First-principles data

Compound & Case & Method & Remark & Segregation energy from the same sort of site in bulk NiSi (negative if bound) (most stable site) [eV] \\
\hline
oxygen occupying interstitial sites at the (101) twin boundary of MnP-structured NiSi & 0.99 solute atoms per nm² & RPBE & not checked against measurements; a lower structure may exist & -1.15 \\